DFT results

Formula; Symmetry; System; Theory; Result
ordered In0.5Ga0.5As0.5Sb0.5; Pmm2; under biaxial strain of +1.2% in the (100) plane; GGA-PBEsol; "distance from In to its farthest first-shell neighbor 2.788 Å; out-of-plane strain normal to (100) -0.746 %"
InSc2Y3N6; Cm; under biaxial strain of -2.25% in the (010) plane; GGA-PBEsol; "distance from In to its farthest first-shell neighbor 2.398 Å; out-of-plane strain normal to (010) 1.357 %"
Sn5In2; C2/m; uniaxial strain ε = +1% along [100]; GGA-PBE; distance from In to its farthest first-shell neighbor 3.935 Å
In2O3; C2/m; uniaxial strain ε = -1% along [001]; GGA-PBEsol; "distance from In to its farthest first-shell neighbor 2.292 Å; average Poisson strain 0.382 %"
ordered In0.75Ga0.25Te0.875S0.125; Amm2; pressure: 2 GPa; r²SCAN; "distance from In to its farthest first-shell neighbor 3.567 Å; volume change -6.997 %"
InSc6N7; Immm; -; GGA-PBE; distance from In to its farthest first-shell neighbor 2.344 Å
ordered In0.5GaAl0.5O3; Cm; under biaxial strain of +1.5% in the (100) plane; GGA-PBE; "distance from In to its farthest first-shell neighbor 2.250 Å; out-of-plane strain normal to (100) -1.795 %"
In2GaBi3; C222; +0.8% biaxial strain in the (100) plane; GGA-PBEsol; "distance from In to its farthest first-shell neighbor 3.847 Å; out-of-plane strain normal to (100) -0.588 %"
AlInO3; Cc; uniaxial strain ε = +1.5% along [010]; GGA-PBE; "distance from In to its farthest first-shell neighbor 2.178 Å; average Poisson strain -0.508 %"
In2SbCl; Pmn21; +2% uniaxial strain along [010]; GGA-PBEsol; "distance from In to its farthest first-shell neighbor 3.227 Å; average Poisson strain -0.500 %"
monoclinic InSe; -; under biaxial strain of +1.2% in the (001) plane; PBE+D3(BJ); "distance from In to its farthest first-shell neighbor 2.824 Å; out-of-plane strain normal to (001) -2.512 %"
AlGa3In2As6; Cm; under biaxial strain of +1% in the (001) plane; GGA-PBEsol; "distance from In to its farthest first-shell neighbor 2.632 Å; out-of-plane strain normal to (001) -0.805 %"
GaInZnTe4; C2; under biaxial strain of +1.5% in the (001) plane; r²SCAN; "distance from In to its farthest first-shell neighbor 2.828 Å; out-of-plane strain normal to (001) -0.582 %"
CuInO; Cmme; pressure: 5 GPa; GGA-PBEsol; "distance from In to its farthest first-shell neighbor 2.292 Å; volume change -13.29 %"
GaIn3O6; Cm; +0.8% biaxial strain in the (001) plane; GGA-PBE; "distance from In to its farthest first-shell neighbor 2.486 Å; out-of-plane strain normal to (001) -0.307 %"
BiIn; Pmmn; under biaxial strain of -1% in the (001) plane; GGA-PBEsol; "distance from In to its farthest first-shell neighbor 3.401 Å; out-of-plane strain normal to (001) 0.901 %"